Computed values

Compound, Space group, Functional, ρ [g cm⁻³], Mean NN distance [angstrom], a-axis lattice constant [angstrom], Average nearest-neighbor distance at the 8-coordinate Ir site [angstrom]
Ir2LaCa, Fm-3m, r²SCAN, 11.00, 3.023, 6.981, 3.023